First-principles data

Task: estimate the r2SCAN result for the calcium silver tungsten oxide CaAgW2O8 [P-1].
Answer: Néel point 43 K, mean-field critical temperature 134 K, Curie-Weiss temperature θCW -138 K, bandwidth of spin-wave excitations 101 meV, maximum spin-wave velocity 88 km/s and lowest magnon velocity 2.3 km/s

Q: What does r2SCAN give for Nb3VRu4 [P4/mmm]?
A: The distance between the nearest vanadium and ruthenium atoms is 2.56 Å and the distance between the nearest niobium and ruthenium atoms is 2.66 Å.

Q: What does r2SCAN give for the La-Ti-Rh compound LaTiRh [P4/nmm]?
A: The atomic volume is 22.1 A^3/atom.

Task: estimate the r2SCAN+rVV10 result for the rubidium uranium plutonium sulfide Rb3UPu3S8 [R-3m].
Answer: net magnetization 1.13 μB/atom